{"compound": "OH-terminated α-cristobalite SiO₂(101) with 4.9 single Si-OH groups per nm²", "system": "band of the umbrella of CH3 bonded to C (3 modes per cell) at the reacting site after the step O-HfCl3* + tBuOH → O-HfCl2(OtBu)* + HCl (earlier: HfCl4 binds at O-H and loses Cl as HCl), 1.6 nm² cell", "method": "r2SCAN+rVV10", "remark": "such values missed their lab check in r2SCAN+rVV10; the product may have lower forms", "lowest harmonic frequency in the band [cm-1]": 1380, "highest harmonic frequency in the band [cm-1]": 1410}
{"compound": "Ru(0001) (clean)", "system": "band of the bend of NH bonded to three Ru (mixed with the in-plane vibration of H bonded to three Ru; 2 modes per cell) at the reacting site after the step NH2* → NH* + H* (earlier: NH2 is adsorbed alone), 1.0 nm² cell", "method": "r2SCAN+rVV10", "remark": "such values missed their lab check in r2SCAN+rVV10; the product may have lower forms", "lowest harmonic frequency in the band [cm-1]": 727, "highest harmonic frequency in the band [cm-1]": 733}
{"compound": "H-terminated Si(100)-(2×1) (one H per dimer atom)", "system": "band of the rock of CH2 bonded to C and N (mixed with the rock of CH3 bonded to C; 6 modes per cell) at the reacting site after the step Si-H* + Hf(NEt2)4 → Si-Hf(NEt2)3* + HNEt2, 1.2 nm² cell", "method": "r2SCAN+rVV10", "remark": "the product may have lower forms", "lowest harmonic frequency in the band [cm-1]": 768, "highest harmonic frequency in the band [cm-1]": 809}
{"compound": "hydroxylated alpha-Al₂O₃ (0001) carrying 15.3 × 10¹⁴ bridging OH/cm²", "system": "band of the bend of OH bonded to two Al (the 2nd highest in wavenumber of 7 such; 2 modes per cell) at the reacting site before the step O-H* + (O)2MoF4* → (O)3MoF3* + HF (earlier: MoF6 binds at O-H and loses F as HF, then the grafted group loses F as HF to another O-H), 1.4 nm² cell", "method": "r2SCAN+rVV10", "remark": "such values missed their lab check in r2SCAN+rVV10", "lowest harmonic frequency in the band [cm-1]": 949, "highest harmonic frequency in the band [cm-1]": 957}